Simulation summary

Within HSE06, the monoclinic Cd2Zn2Te3Se (30-1) surface (No. 5) (terminated by ZnTe over Cd2TeSe, from the bulk band edges) is found to have an ionization potential of 5.8 eV.
the orthorhombic Sr2LaCu2GaO7 (310) surface (No. 46) (terminated by Cu over Ga, from the bulk band edges) was studied in r²SCAN, where its ionization potential equals 4.1 eV.
Within r2SCAN+U, the orthorhombic Y3Ti4O12 (100) surface (No. 62) (terminated by 2 O over Y and O, from the bulk band edges) is found to have an ionization potential of 3.8 eV.
the orthorhombic SrGa2S4 (023) surface (No. 66) (terminated by a half layer of Ga2S2 over S, from the bulk band edges) was studied in r²SCAN, where its ionization potential equals 6.3 eV.
The (010) surface of Ba5Ru2O9(O2) (C2/c) (ending in Ba (out of Ba3Ru2) over O, 4 O, Ba2Ru2 (out of Ba3Ru2) and 2 O, from the bulk band edges) was studied in HSE06, where its ionization potential equals 4.2 eV.
the orthorhombic YAgHfS4 (001) surface (No. 74) (terminated by Ag over 2 S, from the bulk band edges) was studied in r²SCAN, where its ionization potential equals 5.4 eV.
the trigonal ordered Mg0.5Cd0.5Te (10-10) surface (No. 156) (terminated by MgTe over CdTe, from the bulk band edges) was studied in r2SCAN+rVV10, where its ionization potential equals 5.7 eV.
The (101) surface of B2AsP (I-42d) (ending in half a plane of B over As, from the bulk band edges) was studied in r²SCAN, where its ionization potential equals 5.2 eV.
the monoclinic Ca3Ga2P4 (110) surface (No. 15) (terminated by P over Ga, from the bulk band edges) was studied in HSE06, where its ionization potential equals 4.1 eV.
the triclinic C3H8Cl5N2NaO2Os (100) surface (No. 2) (terminated by H over H, C (out of CHN), N (out of HNClO), Cl, C, HClO (out of HNClO), H, HN (out of CHN), C, NaOs and H, from the bulk band edges) was studied in r2SCAN+rVV10, where its ionization potential equals 5.3 eV.
Within HSE06, the (101) surface of BeGeAs2 (I-42d) (ending in half a plane of As over Be, from the bulk band edges) is found to have an ionization potential of 4.9 eV.
the monoclinic Sn2GeF8 (20-1) surface (No. 12) (terminated by F over F and 2 F, from the bulk band edges) was studied in r2SCAN+rVV10, where its ionization potential equals 7.5 eV.
Within HSE06, the triclinic CuSb2F12 (010) surface (No. 2) (terminated by 2 F (out of 6 F) over Sb, 4 F (out of 6 F) and Cu, from the bulk band edges) is found to have an ionization potential of 11.7 eV.
Within r²SCAN, the monoclinic IrSbP (001) surface (No. 14) (terminated by Sb over P, from the bulk band edges) is found to have an ionization potential of 5.1 eV.
the rhombohedral AgSn2(PO4)3 (10-14) surface (No. 167) (terminated by O over O and Sn, from the bulk band edges) was studied in HSE06, where its ionization potential equals 8.4 eV.
the cubic antiperovskite Na3OCl (210) surface (terminated by a half layer of NaCl over Na2O, from the bulk band edges) was studied in r²SCAN, where its ionization potential equals 4.3 eV.
Within r2SCAN+rVV10, the (111) facet of clausthalite (PbSe) (terminated by a half layer of Pb over Se, from the bulk band edges) is found to have an ionization potential of 4.0 eV.
Within HSE06, the monoclinic FePS (001) surface (No. 14) (terminated by P over S, from the bulk band edges) is found to have an ionization potential of 6.0 eV.
Within r²SCAN, the tetragonal Ba2CaO2F2 (001) surface (No. 139) (terminated by F over Ba, from the bulk band edges) is found to have an ionization potential of 3.8 eV.
Within r2SCAN+rVV10, the (001) surface of Sr8Bi4OF2 (I4/mmm) (ending in Sr over Bi, from the bulk band edges) is found to have an ionization potential of 3.1 eV.
Within r²SCAN, the monoclinic Cd2Ge2AsP3 (100) surface (No. 5) (terminated by a half layer of AsP over CdGe, from the bulk band edges) is found to have an ionization potential of 5.3 eV.
Within HSE06, the tetragonal Zr2Pt2GaBi (112) surface (No. 122) (terminated by Zr over Zr and Pt, from the bulk band edges) is found to have an ionization potential of 3.7 eV.
Within r2SCAN+U, the beta-MnB4O7 (010) surface (terminated by O over 2 B, Mn, 4 O and 2 O, from the bulk band edges) is found to have an ionization potential of 6.2 eV.
Within HSE06, the tetragonal CuBe2GaSe4 (101) surface (No. 121) (terminated by a half layer of Cu over Se, from the bulk band edges) is found to have an ionization potential of 5.8 eV.